DFT results

amorphous oxide with a metal composition of In:Ga:Zn = 2:1:3, Zn atom (bonded to 4 O; 3.74 Å from the defect) at interstitial H (charge +1; as a hydroxyl; nearest metals Zn at 2.2 Å, Zn at 2.4 Å, Zn at 2.4 Å, Zn at 2.5 Å and Zn at 3.2 Å) by HSE06 on r2SCAN geometries (remark: such values missed their lab check; a learned potential made the glass; includes a lasting rearrangement of the glass) => electric quadrupole interaction constant C_Q(⁶⁷Zn) 17.4 MHz
amorphous ternary oxide containing gallium and zinc in a mole ratio of 1 to 5, Zn atom (neighbours O at 1.97, 1.99 and 2.03 Å; H at 1.56 Å; nearest metal Zn at 2.90 Å; 1.56 Å from the defect) at interstitial H (charge -1; as H on metal; nearest metals Zn at 1.6 Å, Ga at 2.6 Å, Zn at 2.7 Å, Zn at 3.0 Å and Ga at 3.0 Å) by LAK on r2SCAN geometries (remark: such values missed their lab check; a learned potential made the glass; usually not the lowest form at this charge; includes a lasting rearrangement of the glass) => electric quadrupole interaction constant C_Q(⁶⁷Zn) 28.2 MHz, EFG asymmetry parameter η 0.84